First-principles data

PBEsol+DMFT predicts that NbRh [P4/mmm] (-0.8% biaxial strain parallel to (100)) has a largest lasting moment of a d shell in the paramagnet of 0.127 μB, a largest instantaneous moment of a d shell of 1.728 μB and a mass enhancement of the quasiparticles of 1.126. PBEsol+DMFT gives ordered W0.375Mo0.625 [Im-3m] a largest lasting moment of a d shell in the paramagnet of 0.077 μB, a largest instantaneous moment of a d shell of 1.748 μB and a mass enhancement of the quasiparticles of 1.070. PBEsol+DMFT predicts that VSnSSe3 [Cm] (at the lattice parameters of ZrSnSSe3) has a largest lasting moment of a d shell in the paramagnet of 1.163 μB, a largest instantaneous moment of a d shell of 2.012 μB and a mass enhancement of the quasiparticles of 2.296. PBEsol+DMFT predicts that LaAuCo2 [R3m] has a largest lasting moment of a d shell in the paramagnet of 0.921 μB, a largest instantaneous moment of a d shell of 1.643 μB and a mass enhancement of the quasiparticles of 2.537. PBEsol+DMFT gives TiVCo2P2 [P-4m2] a largest lasting moment of a d shell in the paramagnet of 0.706 μB, a largest instantaneous moment of a d shell of 1.930 μB and a mass enhancement of the quasiparticles of 1.398. PBEsol+DMFT gives La2Rh2Ag [P2/m] a largest lasting moment of a d shell in the paramagnet of 0.038 μB, a largest instantaneous moment of a d shell of 1.179 μB and a mass enhancement of the quasiparticles of 1.057. PBEsol+DMFT predicts that MoP [P-6m2] (-1.5% biaxial strain in the (11-20) plane) has a largest lasting moment of a d shell in the paramagnet of 0.057 μB, a largest instantaneous moment of a d shell of 1.711 μB and a mass enhancement of the quasiparticles of 1.090. PBEsol+DMFT predicts that V3S4Se2 [P3m1] has a largest lasting moment of a d shell in the paramagnet of 0.538 μB, a largest instantaneous moment of a d shell of 1.886 μB and a mass enhancement of the quasiparticles of 1.509.